{"formula": "LaY2N3", "sg": "P-3m1", "case": "S substituting for N (next to 3 La and 3 Y), 1 in 12", "xc": "SevenNet-l3i5 (machine-learned potential)", "substitution energy [eV]": -0.65}
{"formula": "Si2CGe", "sg": "P3m1", "case": "As substituting for C, 1 in 9", "xc": "PBE", "substitution energy [eV]": -0.84}
{"formula": "IrSbS", "sg": "Pmn21", "case": "point defect Se_S, 1 in 8", "xc": "r2SCAN", "remark": "doubtful: it includes the strain energy of another functional's geometry", "substitution energy [eV]": 0.16}
{"formula": "MgAgAs-type LuNiSb", "case": "point defect Sc_Lu, 1 in 8", "xc": "PET-OMat-S (machine-learned potential)", "substitution energy [eV]": 0.03}
{"formula": "ScTaC2", "sg": "R-3m", "case": "point defect Pb_Ta, 1 in 7", "xc": "optB88-vdW", "remark": "doubtful: it includes the strain energy of another functional's geometry", "substitution energy [eV]": 8.17}
{"formula": "alpha-germanium monosulfide", "case": "point defect P_S, 1 in 16", "xc": "rev-vdW-DF2", "substitution energy [eV]": 1.67}
{"formula": "Li3PSeS3", "sg": "Cm", "case": "point defect Cl_Se, 1 in 8", "xc": "PBEsol+D3", "remark": "doubtful: it includes the strain energy of another functional's geometry", "substitution energy [eV]": -0.61}
{"formula": "TiNbRu2", "sg": "Fm-3m", "case": "point defect Fe_Ru, 1 in 16", "xc": "SevenNet-0 (machine-learned potential)", "substitution energy [eV]": 0.54}
{"formula": "w-BN", "sg": "P63mc", "case": "S substituting for N, 1 in 18", "xc": "r2SCAN+D4", "remark": "doubtful: it includes the strain energy of another functional's geometry", "substitution energy [eV]": 8.87}
{"formula": "Hf3TiSe8", "sg": "P2/m", "case": "point defect As_Se (site 3 of 4), 1 in 16", "xc": "LDA", "remark": "doubtful: it includes the strain energy of another functional's geometry", "substitution energy [eV]": 1.75}
{"formula": "C16 Zr2Ni", "sg": "I4/mcm", "case": "point defect Ta_Zr, 1 in 16", "xc": "r2SCAN", "remark": "doubtful: it includes the strain energy of another functional's geometry", "substitution energy [eV]": 0.36}
{"formula": "SrCd2PAs", "sg": "P4mm", "case": "point defect Ga_Cd, 1 in 12", "xc": "r2SCAN", "substitution energy [eV]": 0.67}
{"formula": "Cd2HgZn2S5", "sg": "Cm", "case": "point defect Cl_S (site 2 of 5), 1 in 15", "xc": "PBE", "substitution energy [eV]": 0.43}
{"formula": "Ga5PAs4", "sg": "Cm", "case": "point defect Ge_As (site 1 of 4), 1 in 20", "xc": "r2SCAN+D3(BJ)-ATM", "remark": "doubtful", "substitution energy [eV]": 1.42}
{"formula": "silicon", "case": "point defect P_Si, 1 in 32", "xc": "PBE", "substitution energy [eV]": 0.24}
{"formula": "Be24HfMn", "sg": "C2/m", "case": "point defect Ge_Be (site 5 of 10), 1 in 24", "xc": "MACE-MPA-0 (machine-learned potential)", "substitution energy [eV]": 1.06}
{"formula": "cobalt chloride", "sg": "I-42d", "case": "point defect Bi_Co, 1 in 10", "xc": "revPBE", "remark": "doubtful: it includes the strain energy of another functional's geometry", "substitution energy [eV]": 0.44}
{"formula": "RbAu", "sg": "Pm-3m", "case": "Cd substituting for Au, 1 in 16", "xc": "PBE", "remark": "doubtful", "substitution energy [eV]": 0.41}
{"formula": "ruthenium", "case": "point defect Pt_Ru, 1 in 36", "xc": "r2SCAN", "remark": "doubtful: it includes the strain energy of another functional's geometry", "substitution energy [eV]": -0.03}
{"formula": "YSc4N5", "sg": "R-3m", "case": "Si substituting for N (site 2 of 3), 1 in 15", "xc": "MACE-MPA-0 (machine-learned potential)", "substitution energy [eV]": 5.11}
{"formula": "CdZnIn4O8", "sg": "I-4m2", "case": "point defect N_O (next to 3 In and 1 Zn), 1 in 16", "xc": "PBEsol+D3(BJ)", "remark": "doubtful: it includes the strain energy of another functional's geometry", "substitution energy [eV]": 4.66}
{"formula": "LaNi2SnSi", "sg": "I4mm", "case": "point defect In_Si, 1 in 5", "xc": "PBEsol", "remark": "doubtful: it includes the strain energy of another functional's geometry", "substitution energy [eV]": 0.61}
{"formula": "tetragonal germanium dioxide", "case": "point defect Bi_Ge, 1 in 8", "xc": "PBE", "remark": "doubtful: it includes the strain energy of another functional's geometry", "substitution energy [eV]": 3.65}
{"formula": "Sb2SSeTe", "sg": "P-1", "case": "point defect Br_S, 1 in 6", "xc": "PET-OMat-S+D3(BJ) (machine-learned potential)", "substitution energy [eV]": -0.31}